Simulation summary

Calculations on the (0001) surface of CsNi2SiAsO7 [R-3] with r2SCAN+U+rVV10 yield a γ_surf of 0.18 J m⁻².
Calculations on the rhombohedral Na₂Ba₃Ca₅B₆N₁₂ (101̄0) surface [R3̄m, rhombohedral] with r2SCAN yield a γ_surf of 0.89 J m⁻².
With r2SCAN, we obtain for the orthorhombic Ti₄AgGa₇Al₄ (211) surface [Immm, orthorhombic] a γ_surf of 1.27 J m⁻².
With r2SCAN, we obtain for the rhombohedral Sr₃LuScO₆ (123̄2) surface [R3̄c, rhombohedral] a γ_surf of 1.21 J m⁻².
With r2SCAN, we obtain for the monoclinic Ti₁₈Al₅Sb₆N₉ (001) surface [Cm, monoclinic] a γ_surf of 0.07 J m⁻².
With r2SCAN, we obtain for the (110) surface of half-Heusler TiPtGe [F-43m] a γ_surf of 2.13 J m⁻².
With r2SCAN+rVV10, we obtain for the (101) surface of Sr2HgBi [P4/mmm] a γ_surf of 0.70 J m⁻².
Calculations on a (110) slab of orthorhombic Mg₃V₂O₈ (magnesium orthovanadate) [Cmce, orthorhombic] with r2SCAN yield a γ_surf of 1.03 J m⁻².
Calculations on the cubic ordered RhIn₀.₅Ga₀.₅ (331) surface [Fm3̄m, cubic] with r2SCAN yield a γ_surf of 1.31 J m⁻².
With r2SCAN, we obtain for the (012) surface of Pt2Sb [Pnma] a γ_surf of 0.63 J m⁻².
With r2SCAN, we obtain for the (102) surface of AcNiC2 [Pmc21] (no spin) a γ_surf of 1.06 J m⁻².
With r2SCAN+rVV10, we obtain for a (010) slab of orthorhombic Rb₂MoS₄ (rubidium tetrathiomolybdate) [Pnma, orthorhombic] a γ_surf of 0.26 J m⁻².
With r2SCAN, we obtain for a (121̄) slab of triclinic BiAl(AsO₃)(BO₃) [P1, triclinic] a γ_surf of 0.64 J m⁻².
Calculations on the orthorhombic NiIr₂ (011) surface [Immm, orthorhombic] (nonmagnetic calculation) with r2SCAN yield a γ_surf of 2.76 J m⁻².
Calculations on the (10-14) surface of Li3Ta8Ru3Ir5Sn3Ge5 [R3m] with r2SCAN (remark: may be polar) yield a γ_surf of 2.24 J m⁻².
Calculations on the tetragonal MgGeV₂O₈ (110) surface [P4̄, tetragonal] with r2SCAN (remark: may be polar) yield a γ_surf of 0.77 J m⁻².